Task: estimate the r2SCAN result for LiSrIrF₆ [P312].
Answer: electron mass (in the ab plane) 11 m_e and electron mass (along c) 4.5 m_e

Task: estimate the r2SCAN result for Ba₂Ag₅Au₃ [Ibam].
Answer: resistivity times mean free path along worst axis 39.7 ×10⁻¹⁶ Ω m²

Q: What does r2SCAN give for YPdCuGe2 [I-4m2]?
A: The absorption of a small sphere in water (400 to 700 nm) is 19 μm²/μm³ and the absorption of a small sphere in water (700 to 1350 nm) is 7.6 μm²/μm³.

Q: What does r2SCAN give for ScMgInGa [Pmmm]?
A: The plasma frequency is 5.19 eV, the rms Fermi velocity is 8.25 ×10⁵ m/s, the resistivity times mean free path is 15.7 ×10⁻¹⁶ Ω m², the lowest plasma frequency is 5.12 eV, the highest plasma frequency is 5.24 eV and the resistivity times mean free path along best axis is 15.2 ×10⁻¹⁶ Ω m².

Task: estimate the HSE06 result for KCaMnCl₆ [C2/c].
Answer: calculated band gap 1.81 eV

Task: estimate the r2SCAN result for Sc₂Ag₂Ga₃ [Cmcm].
Answer: electrons per atom (filled shells, Sc 3d) 1.8, band centre from the Fermi level (filled shells, Sc 3d) -1.60 eV, electrons per atom (filled shells, Ag 4d) 9.7, band centre from the Fermi level (filled shells, Ag 4d) -5.44 eV, electrons per atom (filled shells, Ga 4s) 1.2 and band centre from the Fermi level (filled shells, Ga 4s) -6.87 eV

Task: estimate the r2SCAN result for MoRh₂Pt₆ [P4₂/mnm].
Answer: states at Fermi level with spin-orbit coupling 1.03 per eV per atom

Task: estimate the r2SCAN result for Ba₂TiO₄ [I4/mmm].
Answer: distance to the next valence band 0.38 eV

Task: estimate the r2SCAN result for LaFe₂Si [R-3m].
Answer: unscreened plasma energy of free electrons 3.58 eV, least unscreened plasma energy over polarisations 1.17 eV, lowest plasmon 13.85 eV, plasmonic quality −ε1/ε2 at 633 nm 0.03, sunlight absorbed by an opaque piece 45 % and daylight through a 10 nm film 22 %

Task: estimate the r2SCAN result for AuGe5Se4 [I4/mmm].
Answer: absorption of a small sphere in water (400 to 700 nm) 8.2 μm²/μm³ and absorption of a small sphere in water (700 to 1350 nm) 2.4 μm²/μm³

Task: estimate the r2SCAN with spin–orbit coupling result for LuNb₃(PO₄)₆ [R3].
Answer: valence spin splitting 5 meV and conduction spin splitting 24 meV

Task: estimate the r2SCAN result for MnPt₁₂Zn₃ [P4/mmm].
Answer: net magnetic moment 0.26 μB/atom

Task: estimate the r2SCAN result for NiAu2 [I4/mmm].
Answer: net magnetic moment 0.00 μB/atom

Task: estimate the r2SCAN+U result for Ba₄CaPu₃O₁₂ [C2/m].
Answer: volume 16.6 Å³/atom

Q: What does r2SCAN give for ε′-FeH?
A: The mean Bader charge (Fe) is 0.45 e and the mean Bader charge (H) is -0.45 e.

Task: estimate the r2SCAN+rVV10 result for PbCd5Cl12 [C2/m].
Answer: energy above hull 25 meV/atom, cohesive energy 2.83 eV/atom, density 4.31 g/cm³ and formation energy with spin-orbit coupling -1.391 eV/atom

Task: estimate the r2SCAN result for ZnRuO₄ [P2/c].
Answer: Curie Weiss temperature -199 K

Q: What does r2SCAN give for Ta₄Rh₅As₅ [I-4]?
A: The mean Bader charge (Ta) is 1.57 e, the mean Bader charge (Rh) is -0.82 e and the mean Bader charge (As) is -0.44 e.

Task: estimate the r2SCAN+U result for K₄Np₃MoO₁₂ [C2/m].
Answer: field gradient Vzz (Mo) 1.40 ×10²¹ V/m², field gradient's asymmetry (Mo) 0.70, quadrupole coupling size (Mo) 0.744 MHz and highest NQR line (Mo) 0.207 MHz

Task: estimate the r2SCAN result for Mg₃Ag₂Al [Fd-3m].
Answer: reflectance (450 nm) 74 %, reflectance (550 nm) 78 %, reflectance (633 nm) 79 % and reflectance (650 nm) 79 %

Q: What does r2SCAN give for EuB3O6 [C2/c] (remark: elastically unstable)?
A: The elastic constant (C11) is 161 GPa, the elastic constant (C12) is 21.0 GPa, the elastic constant (C13) is 108 GPa, the elastic constant (C22) is 139 GPa, the elastic constant (C23) is 114 GPa and the elastic constant (C33) is 209 GPa.

Q: What does r2SCAN+rVV10 give for RbCuTiTe₂Se [P2₁/m]?
A: The site moments (Ti) is 0.10 μB.

Q: What does r2SCAN give for MgRhPdSb [F-43m]?
A: The reflectance (450 nm) is 44 %, the reflectance (550 nm) is 38 %, the reflectance (633 nm) is 31 % and the reflectance (650 nm) is 32 %.

Q: What does r2SCAN give for BaYMg₆ [P-6m2]?
A: The shear modulus is 10.1 GPa, the Young's modulus is 27.4 GPa, the Poisson ratio is 0.35, the density is 2.73 g/cm³, the hydrostatic bulk modulus is 30.6 GPa and the universal anisotropy index is 2.2.